Formula	System	Method	Remark	Result
bare (111)-oriented rhodium surface	W atom (bonded to 6 Cl, and to Rh of the surface) of intact adsorbed WCl6, 1.01 nm⁻² coverage	r2SCAN+rVV10	at best metastable, as a reacted form is lower	shortest W–Cl bond length 2.34 Å; max. W-Cl bond distance 2.57 Å; tungsten–rhodium bond distance to the surface 2.55 Å; z − z(top heavy atom of the adsorbate-free surface) 2.8 Å
Ge(001)-(2×1):H surface, apart from the reacting sites	reaction AsH2C(CH3)3(g) → AsHC(CH3)3* + H* (dissociative adsorption; AsHC(CH3)3 goes to the Ge atom and H to the Sn atom) at the two atoms of one dimer (bare Ge and bare Sn), 2.56 nm² simulation cell	r2SCAN+rVV10	not checked against measurements	E_ads of the unreacted molecule (negative = bound) -1.31 eV; ΔE_rxn from the separated reactants to the product -1.65 eV